Simulation summary

With ωB97M-V//ωB97X-D3(BJ), we obtain for the gas-phase silylation SiCl(CH3)3 + Si2H6 → CH3Si(CH3)2SiH3 + SiH3Cl (remark: not checked against measurements) an activation enthalpy at 298 K (from separated reactants, singlet path) of 260.0 kJ/mol. Calculations on the gas-phase reaction Hf(NHtBu)(OMe)3 → Hf(NH2)(OMe)3 + Me2C=CH2 with r2SCAN-D4//PBE0-D3(BJ) (remark: not checked against measurements) yield an activation enthalpy at 298 K (one step) of 277.9 kJ/mol. With ωB97M-V//ωB97X-D3(BJ), we obtain for the gas-phase reaction Hf(MeCp)2(CH3)2 + Si(OH)(NH2)3 → Hf(OSi(NH2)3)(MeCp)(CH3)2 + MeCpH (second reactant: a molecular model of a silanol on nitride; surface modeled: silicon nitride; MeCpH: 1-methylcyclopentadiene) (remark: not checked against measurements; part of the path wasn't followed, so the barrier may be higher) an activation enthalpy at 298 K (from separated reactants, singlet path) of 58.7 kJ/mol. With r2SCAN+rVV10//PBE0-D3(BJ), we obtain for the gas-phase reaction SiF(CH3)3 → SiF(CH2)(CH3) + CH4 (remark: the same calculation in ωB97M-V missed its lab check on main-group barriers) an activation enthalpy at 298 K (one step) of 349.9 kJ/mol. With r2SCAN-D4//PBE0-D3(BJ), we obtain for the gas-phase reaction Zn(OiPr)2 → ZnH(OiPr) + Me2CO (remark: not checked against measurements) an activation enthalpy at 298 K (one step) of 122.4 kJ/mol. With PBE0-D3(BJ)//ωB97X-D3(BJ), we obtain for the vapor-phase ligand metathesis of IrCl3 with Zn(C2H5)2 giving Ir(C2H5)Cl2 and Zn(C2H5)Cl (remark: not checked against measurements; strong spin-orbit coupling is left out) an activation enthalpy at 298 K (from separated reactants, triplet path) of -66.2 kJ/mol. With PBE0-D3(BJ), we obtain for the gas-phase reaction SnH3(OSiMe3) → SnH2 + SiMe3(OH) (remark: not checked against measurements) an activation enthalpy at 298 K (one step) of 195.6 kJ/mol and an activation entropy at 298 K and 1 bar (one step) of -7 J/(mol K). With r2SCAN-D4//ωB97X-D3(BJ), we obtain for the gas-phase ligand exchange NbF5 + SiH2I2 → NbF4I + SiH2FI (remark: not checked against measurements) an activation enthalpy at 298 K (from separated reactants, singlet path) of 46.8 kJ/mol. Calculations on the gas-phase reaction Rh(EtCp)(chd) → Rh(cyclo[CH2CHCHCHCHCH]) + cyclo[C(CH2CH3)CHCH2CHCH] (chd: 1,3-cyclohexadiene) with optB88-vdW//PBE0-D3(BJ) (remark: the same calculation in ωB97M-V missed its lab check on main-group barriers; the saddle lies below the separated products; a bond opens before this saddle, over an unknown barrier) yield an activation enthalpy at 298 K (one step) of 236.3 kJ/mol. With ωB97M-V//ωB97X-D3(BJ), we obtain for the gas-phase addition MoO2Br2 + SiH4 → Mo(SiH3O)(OH)Br2 (remark: not checked against measurements) an activation enthalpy at 298 K (from separated reactants, singlet path) of 180.0 kJ/mol. With PBE0-D3(BJ), we obtain for the gas-phase reaction CH3CH2NHCH3 → CH3NH2 + C2H4 (remark: the same calculation in ωB97M-V missed its lab check on main-group barriers) an activation enthalpy at 298 K (one step) of 268.3 kJ/mol and an activation entropy at 298 K and 1 bar (one step) of -3 J/(mol K). Calculations on the gas-phase oxygen atom transfer reaction RuO4 + CO → RuO3 + CO2 with PW6B95-D3(BJ)//ωB97X-D3(BJ) (remark: the same calculation in ωB97M-V missed its lab check on activation energies; spin-contaminated; a far lower saddle may exist) yield an activation enthalpy at 298 K (from separated reactants, singlet path) of 95.2 kJ/mol. With PBE0-D3(BJ), we obtain for the gas-phase reaction AlH2(SiH3) → AlH + SiH4 (remark: not checked against measurements) an activation enthalpy at 298 K (one step) of 168.0 kJ/mol and an activation entropy at 298 K and 1 bar (one step) of -19 J/(mol K). Calculations on the gas-phase reaction HfCp2Cl2 + HOSiH2OSiH2OH → Hf(OSiH2OSiH2OH)CpCl2 + CpH (second reactant: a molecular model of a pair of neighbouring silanols; surface modeled: silica) with PW6B95-D3(BJ)//ωB97X-D3(BJ) (remark: not checked against measurements; a proton relay through the neighboring OH wasn't searched, and can be far lower) yield an activation enthalpy at 298 K (from separated reactants, singlet path) of 42.0 kJ/mol. Calculations on the gas-phase protolysis IrCp(CO)2 + HCl → IrCl(CO)2 + CpH with PBE0-D3(BJ)//ωB97X-D3(BJ) (remark: the same calculation in ωB97M-V missed its lab check on activation energies; a lower saddle may exist) yield an activation enthalpy at 298 K (from separated reactants, singlet path) of 122.0 kJ/mol. With PBE0-D3(BJ), we obtain for the gas-phase reaction WF6 + NH3 → WF5(NH2) + HF (remark: not checked against measurements; the barrier from the reactants' complex may be much higher) an activation enthalpy at 298 K (one step, from separated reactants) of 84.2 kJ/mol and an activation entropy at 298 K and 1 bar (one step, from separated reactants) of -141 J/(mol K). Calculations on the gas-phase reaction MoCpMe(CO)3 + NH3 → MoCp(NH2)(CO)3 + CH4 with ωB97M(2)//PBE0-D3(BJ) (remark: not checked against measurements; the barrier from the reactants' complex may be much higher) yield an activation enthalpy at 298 K (one step, from separated reactants) of 238.1 kJ/mol. With ωB97M-V//PBE0-D3(BJ), we obtain for the gas-phase reaction La(OtBu)3 + NH3 → La(NH2)(OtBu)2 + tBuOH (remark: not checked against measurements; the saddle lies below the separated products; the reactants first form a complex; the barrier from the reactants' complex may be much higher) an activation enthalpy at 298 K (one step, from separated reactants) of -8.0 kJ/mol, a Gibbs energy of activation at 298 K and 1 bar (one step, from separated reactants) of 36 kJ/mol, a Gibbs energy of activation at 500 K and 1 bar (one step, from separated reactants) of 67 kJ/mol and a Gibbs energy of activation at 700 K and 1 bar (one step, from separated reactants) of 98 kJ/mol. With rev-vdW-DF2//PBE0-D3(BJ), we obtain for the gas-phase reaction AlH2(CH3O) → AlH3 + HCHO (remark: the same calculation in ωB97M-V missed its lab check on main-group barriers; the saddle lies below the separated products) an activation enthalpy at 298 K (one step) of 170.1 kJ/mol. With ωB97M-V//PBE0-D3(BJ), we obtain for the gas-phase reaction Te(OiPr)2 + NH3 → Te(NH2)(OiPr) + iPrOH (remark: not checked against measurements; the barrier from the reactants' complex may be much higher) an activation enthalpy at 298 K (one step, from separated reactants) of 80.2 kJ/mol, a Gibbs energy of activation at 298 K and 1 bar (one step, from separated reactants) of 126 kJ/mol, a Gibbs energy of activation at 500 K and 1 bar (one step, from separated reactants) of 158 kJ/mol and a Gibbs energy of activation at 700 K and 1 bar (one step, from separated reactants) of 190 kJ/mol. With PBE0-D3(BJ)//ωB97X-D3(BJ), we obtain for the gas-phase silylation NbF5 + SiH4 → Nb(SiH3)F4 + HF (remark: not checked against measurements) an activation enthalpy at 298 K (from separated reactants, singlet path) of 155.3 kJ/mol. With r2SCAN-D4//ωB97M-V, we obtain for the gas-phase reaction MoOBr4 + NH3 → MoOBr3(NH2) + HBr (remark: not checked against measurements; the saddle lies below the separated products; the program warned about an electronic state; the barrier from the reactants' complex may be much higher) an activation enthalpy at 298 K (one step, from separated reactants) of 22.9 kJ/mol. Calculations on the gas-phase reaction Sn(hmds)2 + H2O → Sn(hmds)(OH) + SiMe3(NHSiMe3) (hmds: bis(trimethylsilyl)amido) with ωB97M(2)//PBE0-D3(BJ) (remark: not checked against measurements; the reactants first form a complex; the barrier from the reactants' complex may be much higher) yield an activation enthalpy at 298 K (one step, from separated reactants) of -13.5 kJ/mol. Calculations on the gas-phase reaction PdCp(allyl) + HF → Pd(allyl)F + CpH with ωB97M(2)//PBE0-D3(BJ) (remark: not checked against measurements; the saddle lies below the separated products; the barrier from the reactants' complex may be much higher) yield an activation enthalpy at 298 K (one step, from separated reactants) of 54.9 kJ/mol.